Calculated properties

compound & system & method & remark & result \\
\hline
(101) surface of α-cristobalite SiO2 with 4.9 Q³ silanols/nm² & band of the symmetric W-F stretch of F bonded to W (one mode per cell) at the reacting site after the step O-SiMe3* + WF6 → O-WF5* + SiMe3F (earlier: SiMe3(NMe2) binds at O-H and loses NMe2 as HNMe2), 1.6 nm² cell & DFT (PBEsol) & such values missed their lab check in r2SCAN+rVV10; the product may have lower forms; less sure, as it couples to atoms that were held & harmonic vibrational frequency 716 cm^-1 \\
β-Si3N4(0001) covered with NH2 (6.0 nm⁻²) and NH (6.0 nm⁻²) & band of the symmetric Si-N stretch of NH bonded to two Si (mixed with the rock of CH3 bonded to Si; symmetric Si-C stretch of CH3 bonded to Si; one mode per cell) at the reacting site after the step N-H* + SiMe3Cl → N-SiMe2Cl* + CH4, 1.5 nm² cell & HSE06-D3(BJ) & such values missed their lab check in r2SCAN+rVV10; the product may have lower forms; less sure, as it couples to atoms that were held & harmonic vibrational frequency 730 cm^-1 \\
4H-SiC(0001) passivated with one OH group per surface silicon & band of the antisymmetric C-H stretch of CH3 bonded to N (the higher in wavenumber of 2 such; 4 modes per cell) at the reacting site after the step O-H* + Hf(NMe2)4 → O-Hf(NMe2)3* + HNMe2, 1.0 nm² cell & rev-vdW-DF2 & an idealized termination; the product may have lower forms & intensity-weighted mean harmonic frequency 2996 cm^-1 \\
Si(100)-(2×1) surface made up of H–Si–Si–NH2 dimers with all NH2 groups on one side of the row & band of the scissor of NH2 bonded to Si (2 modes per cell) at the reacting site before the step N-H* + Hf(NEtMe)4 → N-Hf(NEtMe)3* + HNEtMe, 1.2 nm² cell & r2SCAN+rVV10 & - & intensity-weighted mean harmonic frequency 1569 cm^-1; harmonic wavenumber after deuteration (H → D) 1164 cm^-1 \\